{"formula": "amorphous phase of InGaZnO4 (3 K/ps quench)", "case": "Zn atom (neighbours O at 1.92, 1.97, 1.97 and 2.12 Å; nearest metal Ga at 2.84 Å; 5.42 Å from the defect) at an O vacancy holding two H (charge +1; as H2; the missing O was bonded to 1 In, 1 Ga and 1 Zn; nearest metals In at 2.1 Å, Zn at 2.4 Å, Zn at 2.9 Å, Ga at 3.0 Å and Ga at 3.2 Å)", "xc": "r2SCAN", "remark": "a learned potential made the glass; it may ionize in a larger cell; this form is never the stable one in HSE06", "net s spin on the atom (in its PAW sphere) [electrons]": 0.003, "net p spin on the atom (in its PAW sphere) [electrons]": 0.001, "net d spin on the atom (in its PAW sphere) [electrons]": 0.001}
{"formula": "pair of neutral Ga and Rh atoms in vacuum", "case": "energetically lowest electronic state obtained", "xc": "scalar-relativistic r²SCAN", "energy of the next electron configuration found above the lowest (0.3 Å apart) [eV]": 0.94, "energy of the next electron configuration found above the lowest (0.35 Å apart) [eV]": 0.54, "energy of the next electron configuration found above the lowest (0.4 Å apart) [eV]": 0.78, "energy of the next electron configuration found above the lowest (0.5 Å apart) [eV]": 0.06, "energy of the next electron configuration found above the lowest (0.8 Å apart) [eV]": 0.95, "energy of the next electron configuration found above the lowest (0.9 Å apart) [eV]": 0.43}
{"formula": "low-k organosilicate glass (SiCOH) with a 1:1 CH3:Si ratio (Si22C22O33H66 supercell)", "case": "reaction Si-CH3 + H2 → Si-H + CH4 of one molecule with one Si-CH3 bond, at one 1.85 Å bond picked for a low product, with the attacked Si bonded to 3 O and 1 C, and the leaving C to 3 H and 1 Si at angles of 110°, 110° and 113° to the bond, at the transition state", "xc": "r²SCAN+rVV10", "remark": "the glass is a bond-switching model; other bonds change too", "imaginary wavenumber with the rest of the glass held still [cm-1]": 1235, "distance from the attacked Si to the leaving C [Å]": 2.18, "distance from the attacked Si to the molecule's attacking H [Å]": 1.68, "distance from the molecule's attacking H to the transferred H [Å]": 1.14, "distance from the leaving C to the transferred H [Å]": 1.34}
{"formula": "the gas-phase dissociative ionization e⁻ + Cu(acac)(NH3) → Cu(acac) + NH3⁺ + 2 e⁻", "case": "acac: acetylacetonato", "xc": "ωB97M-V//ωB97X-D3(BJ)", "remark": "not checked against measurements", "thermochemical threshold energy at 0 K [eV]": 11.27}
{"formula": "non-crystalline RuO2 skin on Ru(0001) carrying 3.8 OH groups per nm² (native oxide of ruthenium, modelled)", "case": "reaction [C4H9S]* + Ru(tmm)(CO)3 → [C4H9S]Ru(tmm)(CO)2* + CO (Ru(tmm)(CO)3 = tricarbonyl(trimethylenemethane)ruthenium) at a full inhibitor layer of butanethiol (bound by BuSH + OH* → C4H9S* + H2O; 3.8 per nm²), cell footprint 1.57 nm², gas pressure set to 10 Pa", "xc": "transition-state theory on optB88-vdW//r²SCAN+rVV10", "remark": "not checked against measurements; its electronic state is in doubt; one patch of a glass that a learned potential made; with estimated vibrations", "log10 of the net rate per site in s⁻¹, ignoring competing reactions (150 °C)": -14.0, "log10 of the net rate per site in s⁻¹, ignoring competing reactions (250 °C)": -11.6, "log10 of the net rate per site in s⁻¹, ignoring competing reactions (350 °C)": -9.9}
{"formula": "bare TiN(100)", "case": "reaction Ru(dmbd)(CO)3 → Ru(dmbd)(CO)2* + CO* (Ru(dmbd)(CO)3 = tricarbonyl(2,3-dimethylbutadiene)ruthenium) at a full inhibitor layer of butanethiol (bound by BuSH → C4H9S* + ½ H2; 5.6 per nm²), less one molecule per cell,, 1.78 nm² cell", "xc": "rev-vdW-DF2//r²SCAN+rVV10", "remark": "not checked against measurements; a spectator ligand has slipped on or left its metal; from a constrained structure, not a true saddle; other bonds change too; the inhibitors move aside, over an unknown barrier; the reference layer relaxed to a lower form", "transition-state energy (relative to the separated reactants) [eV]": 2.60, "shift of the transition-state energy by the inhibitor (inhibited less uninhibited surface, each at its best site) [eV]": 3.16}
{"formula": "CCHCHCHCC(ads) on Si-terminated WSi2(112), tetragonal phase", "xc": "rev-vdW-DF2", "remark": "this method missed its lab check", "formation energy (against CH4(g) and H2(g)) [eV]": 7.51}
{"formula": "the gas-phase dissociation CF3CH2I → CF3 + CH2I", "case": "parent molecule: 1,1,1-trifluoro-2-iodoethane", "xc": "B2GP-PLYP-D3(BJ)//ωB97X-D3(BJ)", "remark": "not checked against measurements", "bond dissociation energy at 0 K [eV]": 4.02}